Crystal & System & Theory & Largest F–W–F bond angle [°] \\
\hline
gaseous W(tBu)F5⁻ & doublet, anion of: (tert-butyl)pentafluorotungsten & ωB97X-D3(BJ) & 178 \\
gaseous W(iPr)F5⁻ & doublet, anion of: pentafluoro(isopropyl)tungsten & ωB97X-D3(BJ) & 176 \\